Simulation summary

We ran LDA on the (001) face of tetragonal Au2 Mn1 (I4/mmm, #139) (t_film = 13.0 Å) and found that its surface formation energy is 2.15 J/m².
When hexagonal Mo1 Ta1 Te4 (P-6m2, #187) is calculated with PBE, the near-Fermi-level density of states (DOS, window half-width ≈ 0.4 eV) is 0.434 states/eV per atom.
When zinc-blende BP (F-43m) is calculated with LDA, the refractive index difference ne − no is 0.000.
When hexagonal C6 Ge2 Si3 Sn1 (P-62m, #189) is calculated with GFN1-xTB (tight binding), the largest normal-mode wavenumber at the simulation cell's Brillouin-zone center is 1021 cm⁻¹.